| Formula | Case | Functional | Remark | Result |
|---|---|---|---|---|
| monoclinic HfO₂, space group P21/c, with Sn substituted on 6.25% of the cation sublattice | -2% biaxial strain relative to the polar phase's (111) plane, lowest-energy orientation for this phase, one Hf₃₀Sn₂O₆₄ SQS cell | r2SCAN+rVV10 | the monoclinic phase is strongly distorted | mean BEC of Sn 4.42 e; mean BEC of Hf 5.16 e; mean BEC of O -2.56 e |
| monoclinic HfO₂, space group P21/c, with Sn substituted on 6.25% of the cation sublattice | σ = 0, single SQS configuration, Hf₃₀Sn₂O₆₄ | r2SCAN+rVV10 | - | mean BEC of Sn 4.54 e; mean BEC of Hf 5.13 e; mean BEC of O -2.55 e |
| Hf₀.₅Zr₀.₅O₂ in the tetragonal P42/nmc phase with 37.5% tin substitution on the cation sublattice | σ = 0, single SQS configuration, Sn₁₂Hf₁₀Zr₁₀O₆₄ | r2SCAN+rVV10 | the tetragonal cell is distorted, and is tetragonal only on average; the cell is held, and may deform if free | mean BEC of Sn 4.38 e; mean BEC of Hf 5.21 e; mean BEC of Zr 5.29 e; mean BEC of O -2.46 e |
| t-HfO₂ (space group P42/nmc) with 6.25% Sn on cation sites and 1.56% uncompensated V_O per O site | σ = 0, single SQS configuration, Hf₃₀Sn₂O₆₃ | r2SCAN+rVV10 | the tetragonal cell is distorted, and is tetragonal only on average | mean BEC of Sn 3.79 e; mean BEC of Hf 5.24 e; mean BEC of O -2.62 e |
| polar orthorhombic (Pca2_1) HfO₂, Sn on 6.25% of cation sites, uncompensated O vacancies on 3.12% of O sites | σ = 0, single SQS configuration, Hf₃₀Sn₂O₆₂ | r2SCAN+rVV10 | - | mean BEC of Sn 3.39 e; mean BEC of Hf 5.22 e; mean BEC of O -2.64 e |
| monoclinic HfO₂, space group P21/c, with Sn substituted on 25% of the cation sublattice | σ = 0, single SQS configuration, Hf₂₄Sn₈O₆₄ | r2SCAN+rVV10 | - | mean BEC of Sn 4.46 e; mean BEC of Hf 5.12 e; mean BEC of O -2.48 e |
| tin-doped Hf₀.₅Zr₀.₅O₂ in the polar Pca2_1 phase, Sn on 6.25% of cation sites | (001) film, εxx = εyy = 0%, single SQS cell (Hf₁₅Zr₁₅Sn₂O₆₄) | r2SCAN+rVV10 | - | mean BEC of Sn 4.58 e; mean BEC of Hf 5.23 e; mean BEC of Zr 5.32 e; mean BEC of O -2.62 e |
| HfO₂ in the tetragonal P42/nmc phase with 18.8% tin substitution on the cation sublattice | σ = 0, single SQS configuration, Hf₂₆Sn₆O₆₄ | r2SCAN+rVV10 | the tetragonal cell is distorted, and is tetragonal only on average | mean BEC of Sn 4.35 e; mean BEC of Hf 5.19 e; mean BEC of O -2.52 e |